[r2SCAN+rVV10] Rb2HOBr [P21/m], (010) surface, 11.0 Å film: γ_surf = 0.33 J/m^2